Computed values

According to r2SCAN+U, VNi₇La₁₆O₂₄F₁₆ (P1̄) (gap: own, wavelength: 589, thickness: 500) has a calculated optical absorption edge minus bandgap of 1.95 eV, a calculated Kane energy at the minimum direct band gap of 0.00 eV, an index of refraction n for 589 nm light of 2.07 and an optical anisotropy Δn (589 nm) of 0.054. According to an independent-particle absorption spectrum (r2SCAN, shifted to HSE06's gap), LiBC (lithium borocarbide) (P6₃/mmc) (gap: HSE06, wavelength: 589, thickness: 500) has a calculated optical absorption edge minus bandgap of 0.33 eV, an index of refraction n for 589 nm light of 4.96 and an optical anisotropy Δn (589 nm) of 1.567.